At the r2SCAN on r2SCAN+rVV10 geometries level, the reaction B-N + HBr → B-Br + H-N of one molecule with one B-N bond in a-SiBCN (8 at.% H, Si28B24N54C8H10 supercell) (mean over 2 typical bonds) (remark: barely checked against measurements; the glass is a bond-switching model; this glass's gap and easiest reactions may be those of defects; probably about 0.2 eV too low, to judge by coupled cluster on molecules; many such bonds gave no path; the molecule may have easier ways to react; at some sites the attacked bond doesn't fully break) shows a reaction barrier measured from the free molecule and the empty glass of 2.74 eV and an Ea (from the molecule's lowest state next to the bond) of 1.63 eV.

According to HSE06-D3(BJ)//r2SCAN+rVV10, the etch step (*N)SiF3 + HF(g) + H2O(g) → *NH + H2O(g) + SiF4(g) (HF breaking the last Si-N back bond, with H2O as the proton's relay; once the site has reacted with 2 HF) on β-Si3N4(0001) slab capped with 6.0 OH/nm² and 6.0 NH/nm² (1.50 nm² cell) (remark: r2SCAN+rVV10 missed its lab check on barriers; the reference surface relaxed to a lower form; the surface is metastable, as it has a lower form) has an energy of the transition state with respect to the infinitely separated reactants of 0.35 eV and a reverse barrier from the adsorbed products of 1.87 eV.

According to r2SCAN+rVV10, the reaction Al-O + H2O → Al-OH + H-O of one molecule with one Al-O bond in amorphous LaAlO3 network (mean over 3 typical bonds) (remark: barely checked against measurements; a learned potential made the glass; probably about 0.2 eV too low, to judge by coupled cluster on molecules; the search is unsure in glasses with a metal; many such bonds gave no path; at some sites the attacked bond doesn't fully break) has a reaction barrier measured from the free molecule and the empty glass of 1.07 eV.

According to r2SCAN+rVV10, the reaction Si-O + HCl → Si-Cl + H-O of one molecule with one Si-O bond in densified amorphous SiO2 (at one 1.62 Å bond picked as typical, with the attacked Si bonded to 4 O, and the leaving O to 2 Si at an angle of 139° to the bond) (remark: barely checked against measurements; the glass is a bond-switching model; probably about 0.2 eV too low, to judge by coupled cluster on molecules; the attacked bond doesn't fully break) has a reaction barrier measured from the free molecule and the empty glass of 2.17 eV and an Ea (from the molecule's lowest state next to the bond) of 1.46 eV.

At the HSE06-D3(BJ)//r2SCAN+rVV10 level, the ligand transfer F* + Al(CH3)3 → CH3* + AlF(CH3)2, which hands CH3 to a top In atom (originally bonded to 3 O and 3 F; already with 1 CH3 in place of as many F) on fluorinated bixbyite In2O3(111), with 3.4 F per nm² (1.78 nm² cell) (remark: r2SCAN+rVV10 missed its lab check on barriers; a higher saddle may lie on the way; other bonds change too; the barrier may be largely the molecule's release from another site) shows an ETS − E_separated reactants of -0.46 eV and a reverse barrier from the adsorbed products of 2.43 eV.

At the PBE0-D3(BJ) on r2SCAN+rVV10 geometries level, the reaction Ge-Se + H2O → Ge-OH + H-Se of one molecule with one Ge-Se bond in amorphous GeSe2 network (at one 2.39 Å bond picked as typical, with the attacked Ge bonded to 4 Se, and the leaving Se to 2 Ge at an angle of 78° to the bond) (remark: barely checked against measurements; a learned potential made the glass; probably about 0.2 eV too low, to judge by coupled cluster on molecules; the highest of 2 saddles) shows a reaction barrier measured from the free molecule and the empty glass of 1.19 eV and an Ea (from the molecule's lowest state next to the bond) of 1.57 eV.

At the r2SCAN+rVV10 level, the reaction Hf-O + H2S → Hf-SH + H-O of one molecule with one Hf-O bond in amorphous HfSiO4 network (at one 2.07 Å bond picked as typical, with the attacked Hf bonded to 6 O, and the leaving O to 1 Si and 2 Hf at angles of 100° and 141° to the bond) (remark: barely checked against measurements; a learned potential made the glass; probably about 0.2 eV too low, to judge by coupled cluster on molecules; the search is unsure in glasses with a metal; the attacked bond doesn't fully break) shows a reaction barrier measured from the free molecule and the empty glass of 1.77 eV and an Ea (from the molecule's lowest state next to the bond) of 0.63 eV.

At the RPBE//r2SCAN+rVV10 level, the reaction Si-H* + Co(iPr-amd)2 → Si-Co(iPr-amd)* + HiPr-amd (ligand exchange on a hydrogen-ended surface; iPr-amd = N,N'-diisopropylacetamidinato) on Si(100)-(2×1):H, one H per surface dimer atom (1.18 nm² cell) (remark: not checked against measurements; a structure isn't fully relaxed; crowded by its periodic images) shows an ETS − E(separated reactants) of 2.86 eV.

At the PBE0-D3(BJ) on r2SCAN+rVV10 geometries level, the reaction Si-O + CH3OH → Si-OCH3 + H-O of one molecule with one Si-O bond in silicon oxycarbide (amorphous, 9 at% C, 0 at% H, model formula Si42C10O64) (at one 1.67 Å bond picked as typical, with the attacked Si bonded to 3 O and 1 C, and the leaving O to 2 Si at an angle of 131° to the bond) (remark: barely checked against measurements; the glass is a bond-switching model; probably about 0.2 eV too low, to judge by coupled cluster on molecules) shows a reaction barrier measured from the free molecule and the empty glass of 1.82 eV.

At the rev-vdW-DF2 on r2SCAN+rVV10 geometries level, the reaction Ge-Ge + HCl → Ge-Cl + H-Ge of one molecule with one Ge-Ge bond in amorphous GeSe network (at one 2.6 Å bond picked for a low transition state, with the attacked Ge bonded to 3 Se and 1 Ge, and the leaving Ge to 2 Se and 1 Ge at angles of 92° and 93° to the bond) (remark: barely checked against measurements; a learned potential made the glass; probably about 0.2 eV too low, to judge by coupled cluster on molecules; the highest of 2 saddles; the attacked bond doesn't fully break) shows a reaction barrier measured from the free molecule and the empty glass of 0.83 eV and an Ea (from the molecule's lowest state next to the bond) of 0.82 eV.

At the PBE0-D3(BJ) on r2SCAN+rVV10 geometries level, the reaction Si-C + CH3OH → Si-OCH3 + H-C of one molecule with one Si-C bond in hydrogenated amorphous silicon carbide (SiC:H) with 42% H (modelled as Si40C44H60) (at one 1.89 Å bond picked as typical, with the attacked Si bonded to 4 C, and the leaving C to 2 H and 2 Si at angles of 105°, 107° and 115° to the bond) (remark: barely checked against measurements; the glass is a bond-switching model; probably about 0.2 eV too low, to judge by coupled cluster on molecules; the highest of 2 saddles; a higher saddle may lie on the way) shows a reaction barrier measured from the free molecule and the empty glass of 3.37 eV and an Ea (from the molecule's lowest state next to the bond) of 3.28 eV.

According to PBE0-D3(BJ) on r2SCAN+rVV10 geometries, the reaction Si-Si + HCl → Si-Cl + H-Si of one molecule with one Si-Si bond in Si52N56H16 supercell representing Si-rich amorphous SiN:H with 13 at% H (at one 2.28 Å bond picked as typical, with the attacked Si bonded to 2 N and 2 Si, and the leaving Si to 2 N and 2 Si at angles of 86°, 102° and 119° to the bond) (remark: barely checked against measurements; the glass is a bond-switching model; other bonds change too; probably about 0.2 eV too low, to judge by coupled cluster on molecules; the highest of 2 saddles; the attacked bond doesn't fully break) has a reaction barrier measured from the free molecule and the empty glass of 1.51 eV and an Ea (from the molecule's lowest state next to the bond) of 1.32 eV.

According to r2SCAN+rVV10, the reaction Sr-O + H2 → Sr-H + H-O of one molecule with one Sr-O bond in amorphous SrTiO3 (at one 2.48 Å bond picked as typical, with the attacked Sr bonded to 6 O, and the leaving O to 1 Ti and 3 Sr at angles of 99°, 110° and 149° to the bond) (remark: barely checked against measurements; a learned potential made the glass; other bonds change too; probably about 0.2 eV too low, to judge by coupled cluster on molecules; the search is unsure in glasses with a metal; reducing the cations instead may be far more favourable; the attacked bond doesn't fully break) has a reaction barrier measured from the free molecule and the empty glass of 1.89 eV and an Ea (from the molecule's lowest state next to the bond) of 1.37 eV.

At the rev-vdW-DF2 on r2SCAN+rVV10 geometries level, the reaction Al-N + NH3 → Al-NH2 + H-N of one molecule with one Al-N bond in amorphous Al3O3N (lowest found in a search over such bonds) (remark: barely checked against measurements; a learned potential made the glass; probably about 0.2 eV too low, to judge by coupled cluster on molecules; the search is unsure in glasses with a metal; the molecule may have easier ways to react) shows a reaction barrier measured from the free molecule and the empty glass of 1.35 eV.

At the r2SCAN+rVV10 level, the reaction Si-F + H2S → Si-SH + HF of one molecule with one Si-F bond in FSG (SiOF) with 7 at.% F (modeled as Si36F8O68) (at one 1.58 Å bond picked for a low transition state, with the attacked Si bonded to 1 F and 3 O, and the leaving F to 1 Si) (remark: barely checked against measurements; the glass is a bond-switching model; probably about 0.2 eV too low, to judge by coupled cluster on molecules) shows a reaction barrier measured from the free molecule and the empty glass of 1.52 eV and an Ea (from the molecule's lowest state next to the bond) of 2.01 eV.

At the r2SCAN on r2SCAN+rVV10 geometries level, the reaction Si-O + HCl → Si-Cl + H-O of one molecule with one Si-O bond in non-crystalline SiOₓ of composition x = 1.5 (Si44O66 cell) (at one 1.66 Å bond picked for a low transition state, with the attacked Si bonded to 2 O and 2 Si, and the leaving O to 2 Si at an angle of 145° to the bond) (remark: barely checked against measurements; the glass is a bond-switching model; probably about 0.2 eV too low, to judge by coupled cluster on molecules) shows a reaction barrier measured from the free molecule and the empty glass of 0.51 eV and an Ea (from the molecule's lowest state next to the bond) of 0.65 eV.

At the PBE0-D3(BJ) on r2SCAN+rVV10 geometries level, the reaction As-As + H2 → As-H + H-As of one molecule with one As-As bond in amorphous As2Se3 network (at one 2.54 Å bond picked for a low product, with the attacked As bonded to 2 Se and 1 As, and the leaving As to 2 Se and 1 As at angles of 84° and 114° to the bond) (remark: barely checked against measurements; a learned potential made the glass; probably about 0.2 eV too low, to judge by coupled cluster on molecules; a higher saddle may lie on the way) shows a reaction barrier measured from the free molecule and the empty glass of 2.05 eV and an Ea (from the molecule's lowest state next to the bond) of 2.05 eV.

According to rev-vdW-DF2//r2SCAN+rVV10, the ligand transfer F* + ZrCl4 → Cl* + ZrFCl3, which hands Cl to a top Zn atom (originally bonded to 4 F and 1 O) on fluorinated wurtzite ZnO(10-10), with 11.9 F per nm² (1.34 nm² cell) (remark: r2SCAN+rVV10 missed its lab check on barriers; a higher saddle may lie on the way; the surface is metastable, as it has a lower form) has an ETS − E_separated reactants of -1.39 eV and a reverse barrier from the adsorbed products of 0.48 eV.

At the rev-vdW-DF2 on r2SCAN+rVV10 geometries level, the reaction Si-O + H2 → Si-H + H-O of one molecule with one Si-O bond in non-crystalline SiOₓ of composition x = 1.75 (Si40O70 cell) (lowest found in a search over such bonds) (remark: barely checked against measurements; the glass is a bond-switching model; probably about 0.2 eV too low, to judge by coupled cluster on molecules) shows a reaction barrier measured from the free molecule and the empty glass of 1.84 eV.

According to PBE0-D3(BJ) on r2SCAN+rVV10 geometries, the reaction Si-O + H2S → Si-SH + H-O of one molecule with one Si-O bond in CH2-bridged OSG (SiCOH) with CH2 at 25% of the bridging sites (modeled as Si32C16O48H32) (at one 1.62 Å bond picked as typical, with the attacked Si bonded to 3 O and 1 C, and the leaving O to 2 Si at an angle of 133° to the bond) (remark: barely checked against measurements; the glass is a bond-switching model; probably about 0.2 eV too low, to judge by coupled cluster on molecules; the attacked bond doesn't fully break) has a reaction barrier measured from the free molecule and the empty glass of 2.19 eV and an Ea (from the molecule's lowest state next to the bond) of 2.81 eV.

At the r2SCAN+rVV10 level, the reaction Si-O + HCl → Si-Cl + H-O of one molecule with one Si-O bond in boron-doped amorphous silica (4 B per 15 Si, Si30B8O72 supercell) (lowest found in a search over such bonds) (remark: barely checked against measurements; the glass is a bond-switching model; probably about 0.2 eV too low, to judge by coupled cluster on molecules) shows a reaction barrier measured from the free molecule and the empty glass of 0.75 eV.

According to r2SCAN on r2SCAN+rVV10 geometries, the reaction Ti-O + CH3OH → Ti-OCH3 + H-O of one molecule with one Ti-O bond in amorphous TiO2 network (at one 1.93 Å bond picked for a low product, with the attacked Ti bonded to 5 O, and the leaving O to 2 Ti at an angle of 155° to the bond) (remark: barely checked against measurements; a learned potential made the glass; other bonds change too; probably about 0.2 eV too low, to judge by coupled cluster on molecules; the search is unsure in glasses with a metal; the attacked bond doesn't fully break; includes a lasting rearrangement of the glass) has a reaction barrier measured from the free molecule and the empty glass of 1.56 eV.

At the rev-vdW-DF2 on r2SCAN+rVV10 geometries level, the reaction Si-H + HCl → Si-Cl + H2 of one molecule with one Si-H bond in a-Si:H with C_H = 10 at.% (simulation cell: H12Si108) (at one 1.49 Å bond picked for a low transition state, with the attacked Si bonded to H at 1.49, Si at 2.40, Si at 2.44 and Si at 2.47 Å, and the leaving H to 1 Si) (remark: barely checked against measurements; a learned potential made the glass; other bonds change too; some cells of the glass have a lower form; probably about 0.2 eV too low, to judge by coupled cluster on molecules; the highest of 2 saddles; a higher saddle may lie on the way) shows a reaction barrier measured from the free molecule and the empty glass of 0.44 eV.

At the PBE0-D3(BJ) on r2SCAN+rVV10 geometries level, the reaction Ga-O + H2O → Ga-OH + H-O of one molecule with one Ga-O bond in amorphous InGaZnO4 network (mean over 3 typical bonds) (remark: barely checked against measurements; a learned potential made the glass; probably about 0.2 eV too low, to judge by coupled cluster on molecules; the search is unsure in glasses with a metal; many such bonds gave no path; at some sites the attacked bond doesn't fully break; at some sites it includes a lasting rearrangement of the glass; at some sites a higher saddle may lie on the way) shows a reaction barrier measured from the free molecule and the empty glass of 1.40 eV.